First-principles data

| compound | symmetry | functional | volume per atom [Å³/atom] |
|---|---|---|---|
| Hf3Ti2TaN6 | #12 | PET-MAD-S 1.6 (machine-learned potential) | 11 |
| SrCa2O3 | #164 | PBEsol | 15 |
| MgSnSi2O6 | #15 | HSE06 | 13 |
| Co3AgCu3 | #8 | MACE-MPA-0 (machine-learned potential) | 12 |
| Ba4Mn3NiAs4N2 | #1 | MACE-MPA-0 (machine-learned potential) | 22 |
| HfRh3Ge2 | #194 | PET-MAD-S 1.6 (machine-learned potential) | 15 |
| Pt3AuPd2Cu6 | #107 | PBEsol | 13 |
| Ti2InN | #166 | PET-OMat-S (machine-learned potential) | 15 |